Simulation summary

Within hybrid DFT (HSE06), the in-layer Ru interstitial defect in free-standing ML 2H-MoS₂ is found to have a stable defect charge q (EF = midgap) of 0.00 e, an upper end of the range of stable charges of 1 e and a stable charge state, min. of 0.00 e.
Within hybrid DFT (HSE06), an adatom of Cl on free-standing monolayer WS2 (2H) under 4% biaxial tension (remark: a charge is only barely stable) is found to have a stable defect charge q (EF = midgap) of 0.00 e, an upper end of the range of stable charges of 1 e and a stable charge state, min. of -1 e.
an intralayer Ti interstitial in free-standing monolayer TiS₃ was studied in rev-vdW-DF2, where its stable defect charge q (EF = midgap) equals 1 e.
the In adatom on free-standing penta-PdSe₂ monolayer was studied in hybrid DFT (HSE06), where its stable defect charge q (EF = midgap) equals 1 e, its upper end of the range of stable charges equals 1 e and its stable charge state, min. equals -1 e.